Computed values

hybrid DFT (HSE06) predicts that the complex formed by substitutional vanadium on the Si site and a F interstitial in 4H-SiC (P6₃mc, no. 186) (4H polytype, charge -1, spin 1/2, on the hexagonal site of Si, about Cs symmetry, nucleus: Si with 4 C at 1.85 to 1.90 Å, 3.1 Å from the atom with the most spin, mean of 2 alike) (remark: a mean over unlike nuclei or directions; the isotropic part lacks core polarization) has a ²⁹Si a_iso of -24.6 MHz and an anisotropic ²⁹Si hyperfine constant b (A∥ = a + 2b) of -1.59 MHz.
hybrid DFT (HSE06) predicts that an In–Cr defect pair (In_Si–Crᵢ) in Si-I (charge +1, spin 2, about Cs symmetry, nucleus: Si with 4 Si at 2.32 to 2.36 Å, 4.84 Å from the atom with the most spin, mean of 2 alike) (remark: the isotropic part lacks core polarization) has a ²⁹Si a_iso of -4.92 MHz and an anisotropic ²⁹Si hyperfine constant b (A∥ = a + 2b) of -0.17 MHz.